Calculations on CaMnCoP2 (I-4m2) with DFT (r2SCAN) yield an elastic constant (C11) of 163 GPa, an elastic constant (C12) of 39.9 GPa, an elastic constant (C13) of 36.0 GPa, an elastic constant (C33) of 63.0 GPa, an elastic constant (C44) of 27.2 GPa and an elastic constant (C66) of 70.8 GPa.